additional magnesium atom in the amorphous Pd80Si20 matrix, starting positions at the largest voids, after relaxation, mean over sites; RPBE on r2SCAN geometries (remark: not checked against measurements; a learned potential made the glass; other atoms move most in some hops); solution energy at the easiest hop's saddle (against bulk Mg): -0.19 eV
ligand-exchange reaction SiH(N(CH3)2)3 + SiH2Cl2 → SiHCl(N(CH3)2)2 + SiH2ClN(CH3)2 in the gas phase; ωB97M-V//ωB97X-D3(BJ) (remark: not checked against measurements); reaction enthalpy at 298 K: -20.7 kJ/mol; Gibbs energy of reaction at 100 °C and 1 bar: -27.8 kJ/mol; Gibbs energy of reaction at 200 °C and 1 bar: -29.5 kJ/mol; Gibbs energy of reaction at 300 °C and 1 bar: -31.1 kJ/mol; Gibbs energy of reaction at 400 °C and 1 bar: -32.7 kJ/mol
bare m-ZrO2(-111) surface, surface Zr atom (bonded to 6 O, and to Cl of the adsorbate; 1.3 Å below the adsorbate-free surface's top heavy atom; one of 4 alike) beside the adsorbed product of the step TiCl3* → TiCl2* + Cl* (earlier: TiCl4 dissociates at its bond to Cl), at a coverage of 0.75/nm²; PBEsol ΔSCF on r2SCAN+rVV10 geometries (remark: its lab check passed, but had no case like this; its calibration, in a metal, may not carry over; the product may have lower forms; less sure for a transition metal in a compound); core-level Zr 3d5/2 binding energy (from the vacuum level of the adsorbate-free surface, calibrated to one measured line): 186.59 eV
Ru(0001), with a full layer of H in fcc hollows, C atom (bonded to 2 H, C and Si) of intact adsorbed (3-aminopropyl)triethoxysilane, coverage 0.63 per nm²; r2SCAN ΔSCF on r2SCAN+rVV10 geometries (remark: not checked against measurements; at best metastable, as a reacted form is lower); initial-state part of the C 1s shift (relative to C bonded to 2 H, C and Si in gaseous APTES, after adding the adsorbate-free surface's work function): 1.29 eV
a single S adatom on Mo(100); r2SCAN+rVV10 (remark: this method missed its lab check on barriers; the slab's magnetism may be an artefact); hopping diffusion barrier in the easiest direction: 1.002 eV
monoclinic HfO2 (P21/c), Mg on Hf's site next to a vacancy of O, on the O site with 3 Hf neighbours at a mean 2.08 Å, net spin 1 μB at charge +1 and 0 μB at charge 0; DFT-r2SCAN (remark: one charge is never the lowest (negative U); from an extrapolated curve; such values missed their lab check); relaxation energy (charge +1, from the geometry of charge 0): 1.00 eV; Huang Rhys factor (charge +1, from the geometry of charge 0): 33
P21/c monoclinic phase of Hf0.5Zr0.5O2 with Ga dopants on 6.25% of cation sites and P co-dopants on 6.25%, cell and ions relaxed to zero stress, single Hf14Zr14Ga2P2O64 SQS cell; DFT-HSE06 (remark: not checked against measurements); mean optical permittivity: 4.23
clean Al(111) surface, band of the Al-Cl stretch of Cl bonded to Al (one mode per cell) at the reacting site after the step MoCl5 → MoCl4* + Cl*, lateral cell size 1.1 nm²; rev-vdW-DF2 (remark: not checked against measurements; the product may have lower forms); infrared intensity (per cell, field normal to the surface): 12 km/mol
metathesis reaction TaH3Br2 + AlH3 → TaH4Br + AlH2Br in the gas phase; ωB97X-D3(BJ); Ta-Br distance (reacting bond in the first reactant): 2.40 Å; Ta-Br Mayer bond order (reacting bond in the first reactant): 1.21; Hirshfeld charge on the Ta in the first reactant: 0.46 e; Al-H distance (reacting bond in the second reactant): 1.59 Å; Al-H Mayer bond order (reacting bond in the second reactant): 0.95; Hirshfeld charge on the Al in the second reactant: 0.49 e
amorphous Ga-Zn-O with Ga:Zn = 1:1, O atom (bonded to 1 Ga and 2 Zn; 3.38 Å from the defect) at interstitial H (charge -1; as H on metal; nearest metals Ga at 1.6 Å, Ga at 2.5 Å, Zn at 2.7 Å, Ga at 2.8 Å and Zn at 3.0 Å); HSE06 on r2SCAN geometries (remark: such values missed their lab check; a learned potential made the glass; usually not the lowest form at this charge; includes a lasting rearrangement of the glass); quadrupole coupling C_Q of ¹⁷O: 5.38 MHz
pristine α-Al2O3(0001), ordered monolayer of the phosphonic acid C6H2F5O3P (R-PO(OH)2 → RPO3H* + H*, R = pentafluorophenyl, H* on a surface anion), packing density 2.56 molecules/nm², 1 per supercell; optB88-vdW on rev-vdW-DF2 geometries (remark: not checked against measurements; protons moved, so the layer isn't quite the equation's product; includes a rearrangement of the surface); reaction energy per molecule (from the uncoated surface and the gas, negative if favourable): -4.96 eV
cobalt aluminide (CoAl) (Pm-3m), cleavage along the (110) plane, interlayer spacing 1.99 Å at the cut, mixed Co/Al termination on both faces; r2SCAN+rVV10 on r2SCAN geometries (remark: not checked against measurements); relaxed work of separation (both faces together, in the 1×1 cell): 5.38 J/m²
zinc-blende SiGe (F-43m), C on Si's site next to interstitial H, an ordered alloy, net spin 1 μB at charge 0 and 0 μB at charge -1, in a metastable form at charge -1; DFT-r2SCAN (remark: the same atoms are lower as another defect; such barriers missed their lab check, and real ones can be far lower); classical capture barrier from the configuration-coordinate curves (electron capture at charge 0): 0.00 eV; Marcus capture barrier (electron capture at charge 0): 0.00 eV; Marcus capture barrier (hole capture at charge -1): 0.46 eV
rearranged form of bare β-Si3N4(0001), one impact of a neutral 25 eV Br atom, incident along the normal, on a line that passes 1.78 Å from N 0.8 Å below the top and 0.46 Å from Si 1.9 Å below the top, slab at 0 K, depths below the host's highest atom, negative above it; r2SCAN molecular dynamics (remark: one trajectory, not a mean); depth of the projectile (at 1.2 fs): -2.31 Å; depth of the projectile (at 9.2 fs): -1.68 Å; depth of the projectile (at 17.2 fs): -1.05 Å; depth of the projectile (at 25.2 fs): -0.43 Å; depth of the projectile (at 34.8 fs): 0.25 Å; depth of the projectile (at 37.4 fs): 0.39 Å
(110) MgF2 surface, reaction Mg* + THF(g) → Mg(THF)* at a top Mg atom (originally bonded to 5 F), lateral cell area of 1.58 nm²; HSE06-D3(BJ)//r2SCAN+rVV10 (remark: not checked against measurements); reaction energy of the ligand's uptake: -1.39 eV
the reaction AlH(CH3)2* → AlH(CH3)* + CH3* on Al/Rh-terminated RhAl(110) precovered with 15.8 Rh per nm², 1.01 nm² cell; r2SCAN+rVV10//rev-vdW-DF2 (remark: the same calculation in rev-vdW-DF2 missed its lab check on clean surfaces' barriers; a bond is so stretched that an adsorbate may be little more than its pieces; a pose with a barely broken bond is lower; an adsorbed state may be short-lived; it may split as it lands; the barrier may be far too high, as the top wasn't joined to the reactant; no saddle, as the path falls straight to the products); energy of the proposed path's top above the adsorbed reactant: 0.29 eV